crystal & space group & system & theory & remark & result \\
\hline
Ni3Si & Pm-3m & r2SCAN structure & r²SCAN & - & ρλ at constant λ 24.1 ×10⁻¹⁶ Ω m² \\
orthorhombic cupric sulfide & - & r2SCAN structure, axes a < b < c & r²SCAN & - & a-axis ρ₀λ figure of merit in the constant-mean-free-path approximation 15.4 ×10⁻¹⁶ Ω m²; b-axis ρ₀λ figure of merit in the constant-mean-free-path approximation 15.6 ×10⁻¹⁶ Ω m²; ρ₀λ product along c (constant mean free path approximation) 126 ×10⁻¹⁶ Ω m²; resistivity × mean free path (constant MFP, based on direction-averaged conductivity) 22.0 ×10⁻¹⁶ Ω m² \\
orthorhombic NbRh & Pmma & r2SCAN structure, axes b < c < a & LAK & - & a-axis ρ₀λ figure of merit in the constant-mean-free-path approximation 12.1 ×10⁻¹⁶ Ω m²; b-axis ρ₀λ figure of merit in the constant-mean-free-path approximation 6.67 ×10⁻¹⁶ Ω m²; ρ₀λ product along c (constant mean free path approximation) 7.64 ×10⁻¹⁶ Ω m²; resistivity × mean free path (constant MFP, based on direction-averaged conductivity) 8.25 ×10⁻¹⁶ Ω m² \\
SrTl & Pm-3m & r2SCAN structure & LAK & - & ρλ at constant λ 13.6 ×10⁻¹⁶ Ω m² \\
LuOs2Si2 & I4/mmm & - & HSE06 & not checked against measurements & a-axis ρ₀λ figure of merit in the constant-mean-free-path approximation 15.1 ×10⁻¹⁶ Ω m²; ρ₀λ product along c (constant mean free path approximation) 9.90 ×10⁻¹⁶ Ω m²; orientation-averaged ρ₀λ figure of merit in the constant-mean-free-path approximation 12.9 ×10⁻¹⁶ Ω m² \\
orthorhombic Mo$_{3}$NiB$_{3}$ & Cmcm & r2SCAN structure, axes a < b < c & HSE06 & - & a-axis ρ₀λ figure of merit in the constant-mean-free-path approximation 15.9 ×10⁻¹⁶ Ω m²; b-axis ρ₀λ figure of merit in the constant-mean-free-path approximation 13.7 ×10⁻¹⁶ Ω m²; ρ₀λ product along c (constant mean free path approximation) 15.1 ×10⁻¹⁶ Ω m²; resistivity × mean free path (constant MFP, based on direction-averaged conductivity) 14.8 ×10⁻¹⁶ Ω m² \\
orthorhombic Rh$_{2}$Ge & Pnma & r2SCAN structure, axes b < a < c & LAK & - & a-axis ρ₀λ figure of merit in the constant-mean-free-path approximation 16.7 ×10⁻¹⁶ Ω m²; b-axis ρ₀λ figure of merit in the constant-mean-free-path approximation 15.8 ×10⁻¹⁶ Ω m²; ρ₀λ product along c (constant mean free path approximation) 12.7 ×10⁻¹⁶ Ω m²; resistivity × mean free path (constant MFP, based on direction-averaged conductivity) 14.9 ×10⁻¹⁶ Ω m² \\
hexagonal MgAuGa & P$\bar{6}$2m & r2SCAN structure & r²SCAN & - & a-axis ρ₀λ figure of merit in the constant-mean-free-path approximation 15.6 ×10⁻¹⁶ Ω m²; ρ₀λ product along c (constant mean free path approximation) 12.0 ×10⁻¹⁶ Ω m²; resistivity × mean free path (constant MFP, based on direction-averaged conductivity) 14.2 ×10⁻¹⁶ Ω m² \\
orthorhombic La$_{2}$Al$_{3}$Ge$_{4}$ & Cmce & r2SCAN structure, axes a < c < b & LAK & - & a-axis ρ₀λ figure of merit in the constant-mean-free-path approximation 17.5 ×10⁻¹⁶ Ω m²; b-axis ρ₀λ figure of merit in the constant-mean-free-path approximation 50.2 ×10⁻¹⁶ Ω m²; ρ₀λ product along c (constant mean free path approximation) 33.7 ×10⁻¹⁶ Ω m²; resistivity × mean free path (constant MFP, based on direction-averaged conductivity) 28.1 ×10⁻¹⁶ Ω m² \\
PtGa & P213 & r2SCAN structure & HSE06 & - & ρλ at constant λ 26.7 ×10⁻¹⁶ Ω m² \\
cubic LuPb$_{3}$ & Pm$\bar{3}$m & r2SCAN structure & r²SCAN & - & ρλ at constant λ 9.93 ×10⁻¹⁶ Ω m² \\
TaCr2 & Fd-3m & r2SCAN structure & LAK & - & ρλ at constant λ 10.6 ×10⁻¹⁶ Ω m² \\
HfBeSi & P63/mmc & r2SCAN structure & LAK & - & a-axis ρ₀λ figure of merit in the constant-mean-free-path approximation 42.3 ×10⁻¹⁶ Ω m²; ρ₀λ product along c (constant mean free path approximation) 41.1 ×10⁻¹⁶ Ω m²; resistivity × mean free path (constant MFP, based on direction-averaged conductivity) 41.9 ×10⁻¹⁶ Ω m² \\
IrBi₂ & P2₁/c & r2SCAN structure, axes b < a < c & PBEsol & without dispersion, so weakly bound layers or chains may lie too far apart & resistivity × mean free path (constant MFP, based on direction-averaged conductivity) 90.4 ×10⁻¹⁶ Ω m² \\
hexagonal YRh$_{3}$Si$_{2}$ & P6/mmm & r2SCAN structure & r²SCAN & - & a-axis ρ₀λ figure of merit in the constant-mean-free-path approximation 38.9 ×10⁻¹⁶ Ω m²; ρ₀λ product along c (constant mean free path approximation) 7.87 ×10⁻¹⁶ Ω m²; resistivity × mean free path (constant MFP, based on direction-averaged conductivity) 16.8 ×10⁻¹⁶ Ω m² \\
beta-tantalum heminitride & - & r2SCAN structure & r²SCAN & - & a-axis ρ₀λ figure of merit in the constant-mean-free-path approximation 24.0 ×10⁻¹⁶ Ω m²; ρ₀λ product along c (constant mean free path approximation) 10.3 ×10⁻¹⁶ Ω m²; resistivity × mean free path (constant MFP, based on direction-averaged conductivity) 16.7 ×10⁻¹⁶ Ω m² \\
B2 ScIr & Pm-3m & r2SCAN structure & HSE06 & - & ρλ at constant λ 42.2 ×10⁻¹⁶ Ω m² \\
tetragonal Hf$_{3}$Sb & I$\bar{4}$ & r2SCAN structure & HSE06 & - & a-axis ρ₀λ figure of merit in the constant-mean-free-path approximation 69.2 ×10⁻¹⁶ Ω m²; ρ₀λ product along c (constant mean free path approximation) 28.6 ×10⁻¹⁶ Ω m²; resistivity × mean free path (constant MFP, based on direction-averaged conductivity) 47.0 ×10⁻¹⁶ Ω m² \\
tetragonal ScCo$_{2}$Si$_{2}$ & I4/mmm & - & r²SCAN & not checked against measurements & a-axis ρ₀λ figure of merit in the constant-mean-free-path approximation 17.8 ×10⁻¹⁶ Ω m²; ρ₀λ product along c (constant mean free path approximation) 10.5 ×10⁻¹⁶ Ω m²; orientation-averaged ρ₀λ figure of merit in the constant-mean-free-path approximation 14.4 ×10⁻¹⁶ Ω m² \\
Cu3Au-type PtCu$_{3}$ & - & - & TASK & not checked against measurements & ρλ at constant λ 8.71 ×10⁻¹⁶ Ω m² \\
orthorhombic NiB (nickel monoboride) & Cmcm & r2SCAN structure, axes a < c < b & HSE06 & - & a-axis ρ₀λ figure of merit in the constant-mean-free-path approximation 13.4 ×10⁻¹⁶ Ω m²; b-axis ρ₀λ figure of merit in the constant-mean-free-path approximation 11.3 ×10⁻¹⁶ Ω m²; ρ₀λ product along c (constant mean free path approximation) 8.73 ×10⁻¹⁶ Ω m²; resistivity × mean free path (constant MFP, based on direction-averaged conductivity) 10.8 ×10⁻¹⁶ Ω m² \\
orthorhombic LaNi & Cmcm & r2SCAN structure, axes a < c < b & LAK & - & a-axis ρ₀λ figure of merit in the constant-mean-free-path approximation 11.2 ×10⁻¹⁶ Ω m²; b-axis ρ₀λ figure of merit in the constant-mean-free-path approximation 20.7 ×10⁻¹⁶ Ω m²; ρ₀λ product along c (constant mean free path approximation) 8.71 ×10⁻¹⁶ Ω m²; resistivity × mean free path (constant MFP, based on direction-averaged conductivity) 11.9 ×10⁻¹⁶ Ω m² \\
hexagonal Ba$_{5}$Al$_{5}$Pb & P$\bar{6}$m2 & r2SCAN structure & r²SCAN & - & a-axis ρ₀λ figure of merit in the constant-mean-free-path approximation 44.2 ×10⁻¹⁶ Ω m²; ρ₀λ product along c (constant mean free path approximation) 51.9 ×10⁻¹⁶ Ω m²; resistivity × mean free path (constant MFP, based on direction-averaged conductivity) 46.5 ×10⁻¹⁶ Ω m² \\
orthorhombic HfCoP & Pnma & r2SCAN structure, axes b < a < c & PBEsol & - & a-axis ρ₀λ figure of merit in the constant-mean-free-path approximation 193 ×10⁻¹⁶ Ω m²; b-axis ρ₀λ figure of merit in the constant-mean-free-path approximation 104 ×10⁻¹⁶ Ω m²; ρ₀λ product along c (constant mean free path approximation) 145 ×10⁻¹⁶ Ω m²; resistivity × mean free path (constant MFP, based on direction-averaged conductivity) 138 ×10⁻¹⁶ Ω m² \\